{"compound": "AlCuIr2", "space_group": "P4mm", "method": "PET-MAD-S 1.6 (machine-learned potential)", "elastic constant C44 [GPa]": 166.7, "Poisson's ratio (Hill average)": 0.309, "longitudinal speed of sound in a polycrystal [km/s]": 4.888, "transverse speed of sound in a polycrystal [km/s]": 2.568, "elastic Debye temperature [K]": 361.2}
{"compound": "ZnMoSc2", "space_group": "P4/mmm", "method": "DFT-PBEsol", "density of states within about 0.2 eV of the Fermi level [states/eV per atom]": 1.156, "mean Fermi velocity [10⁵ m/s]": 3.624}
{"compound": "La2MgSiO6", "space_group": "R-3", "method": "DFT-r2SCAN", "volume [Å³ per atom]": 11}
{"compound": "Zn2MgS2Te", "space_group": "P3m1", "method": "mBEEF", "formation energy [eV per atom]": -1.0}
{"compound": "CuAuSr2", "space_group": "Fm-3m", "method": "vdW-DF-cx", "computed band gap [eV]": 0.0}
{"compound": "GaAlIn2P2Sb2", "space_group": "Pm", "method": "PET-OMat-S (machine-learned potential)", "bulk modulus [GPa]": 51}
{"compound": "layered antiperovskite Li7O2Br3", "space_group": "I4/mmm", "method": "DFT-r2SCAN", "static dielectric constant": 12}
{"compound": "Ga4Sb3P", "space_group": "P-43m", "method": "HISS", "volume [Å³ per atom]": 26}